First-principles data

With r2SCAN+rVV10, we obtain for wurtzite AlN with Mn replacing Al at the 180° domain wall on (11-20) (the armchair inversion boundary, charge -1, one defect per 107 Å² of wall, wall moving held flat) (remark: not checked against measurements) a total barrier to moving the same area of domain wall with no defect present of 2.042 eV.
With PBEsol on r2SCAN+rVV10 geometries, we obtain for aluminum substituted on the hafnium site at the 180° domain wall on (010) in ferroelectric Pca2_1 Hf0.5Zr0.5O2 (with the tetragonal pattern kept and the polar layers in register, cations ordered in planes that alternate along c, at -1% biaxial strain across the polar axis, charge -1, defect at (0, 0, 0) of the non-polar parent's cell, one defect per 53 Å² of wall, wall moving with oxygen staying in its cation tetrahedron) (remark: not checked against measurements) a total barrier to moving the same area of domain wall with no defect present of 0.080 eV.